Computed values

compound & symmetry & case & theory & result \\
\hline
CaZn2Al2 & - & (100) film, about 8 Å thick, with Ge for the outermost Al & DFT-HSE06 & E$_{vac}$ − E$_F$ 3.94 eV \\
Al$_4$Ni$_2$RhIr & P4/mmm, no. 123 & - & DFT-PBEsol & V/N 12.5 Å3/atom \\